Computed values

r²SCAN+rVV10 gives an inhibitor layer of tris(dimethylamino)(methyl)silane (bound by SiMe(NMe2)3 + H* → SiC5H15N2* + C2H7N) on a-SiO2 slab with 4.1 surface OH per nm² (1.45 nm² cell, 0.7 molecules per nm²) (remark: one patch of a glass that a learned potential made; the slab has a lower form) an average length of the Si–O bonds anchoring the molecules to the surface of 1.64 Å, an average total Bader charge of the largest chemisorbed fragment of a molecule of 0.95 e and a change in surface dipole moment per simulation cell from the uninhibited surface (positive when its positive end faces outward) of 0.36 e Å.
r²SCAN+rVV10 predicts that a full inhibitor layer of butyl(dimethylamino)dimethylsilane (bound by SiMe2(nBu)(NMe2) + H* → SiC6H15* + C2H7N) on a-Al2O3 slab with 7.2 surface OH per nm² (1.11 nm² cell, 2.7 molecules per nm²) (remark: one patch of a glass that a learned potential made; the slab has a lower form) has an average length of the Si–O bonds anchoring the molecules to the surface of 1.64 Å, an average total Bader charge of the largest chemisorbed fragment of a molecule of 0.83 e and a change in surface dipole moment per simulation cell from the uninhibited surface (positive when its positive end faces outward) of -0.11 e Å.